Computed values

According to mBEEF, a 2D sheet of CuC$_{4}$NH$_{3}$I in P$\bar{1}$ (1-layer slab) has an ionization potential (IP) of 4.52 eV.
At the optB86b-vdW level, the (010) surface of MgCdSeTe in Cc (17.6 Å film) shows an ionization potential (IP) of 5.82 eV.
At the r2SCAN-L level, the (11-20) surface of CsBrF6 in R-3m (14.4 Å film) shows an ionization potential (IP) of 7.88 eV.
According to PBEsol, a film with its surfaces parallel to the (001) planes of NdTeCl (t ≈ 8 Å, outermost Te atoms replaced with S) has an ionization potential (IP) of 5.53 eV.
According to r2SCAN, the chalcopyrite CuBSe$_{2}$(110) surface (slab thickness = 7.4 Å) has an ionization potential (IP) of 5.23 eV.
According to HISS, a 2D sheet of PdSnSe$_{4}$ in C2/m (2 monolayers) has an ionization potential (IP) of 6.25 eV.
According to PBEsol+D3(BJ), the B$_{2}$PAs(110) surface in I$\bar{4}$2d (slab thickness = 6.6 Å) has an ionization potential (IP) of 5.39 eV.
According to PBEsol, the BaCuSF(100) surface in P4/nmm (slab thickness = 16.1 Å) has an ionization potential (IP) of 3.33 eV.
According to LDA, a sheet of In2GaTeSe2 in Cm (2 layers) (remark: doubtful) has an ionization potential (IP) of 5.25 eV.
According to HSE06, the Ca$_{2}$TeCl$_{2}$(11$\bar{2}$0) surface in P$\bar{3}$m1 (slab thickness = 9.0 Å) has an ionization potential (IP) of 5.23 eV.
According to HSE06, a sheet of VPt3S4Se4 (remark: doubtful) has an ionization potential (IP) of 6.14 eV.
At the PBEsol level, the ordered PbS$_{0.25}$Se$_{0.5}$Te$_{0.25}$(11$\bar{2}$0) surface in R3m (slab thickness = 8.7 Å) shows an ionization potential (IP) of 4.74 eV.
At the HSEsol level, a 2D sheet of ordered Sn$_{0.5}$Ge$_{0.5}$Bi$_{2}$Te$_{4}$ in P2/m (2 monolayers) shows an ionization potential (IP) of 5.22 eV.
At the HSE12s level, the (001) surface of CaMgGe in P4/nmm (14.6 Å film) shows an ionization potential (IP) of 2.23 eV.
At the PBEsol level, the Cs$_{2}$K$_{2}$CdP$_{2}$(11$\bar{2}$0) surface in R$\bar{3}$m (slab thickness = 11.5 Å) shows an ionization potential (IP) of 2.58 eV.
At the PBEsol level, the α-Zr$_{2}$N$_{2}$S(11$\bar{2}$0) surface (slab thickness = 3.6 Å) shows an ionization potential (IP) of 4.70 eV.
At the LDA level, the CsCl$_{2}$(110) surface in I4/mmm (slab thickness = 10.0 Å) shows an ionization potential (IP) of 6.18 eV.
According to PBEsol, the Pb$_{2}$CdS$_{3}$(100) surface in Imm2 (slab thickness = 4.2 Å) has an ionization potential (IP) of 5.12 eV.
According to PBEsol, the (010) surface of MgCu2SiSe3Te in Cm (4.1 Å film) has an ionization potential (IP) of 5.50 eV.
At the r2SCAN level, the (10-11) surface of Li2CeN2 in P-3m1 (8.0 Å film) shows an ionization potential (IP) of 3.31 eV.
According to PBE0@PBE, the hexagonal CdTe(10$\bar{1}$0) surface (slab thickness = 15.8 Å) has an ionization potential (IP) of 6.09 eV. In experiments on CdTe (F-43m), the ionisation energy is 5.78 eV.
At the PBEsol level, the RbMnO$_{4}$(001) surface in Pnma (slab thickness = 11.4 Å) shows an ionization potential (IP) of 7.37 eV.
According to HISS+SOC, the CsI$_{2}$Br(010) surface in Pnma (slab thickness = 13.1 Å) has an ionization potential (IP) of 6.54 eV.
According to HSE06, the Pb$_{3}$Sn$_{2}$Se$_{2}$Te$_{3}$(11$\bar{2}$0) surface in R3m (slab thickness = 6.6 Å) has an ionization potential (IP) of 4.73 eV.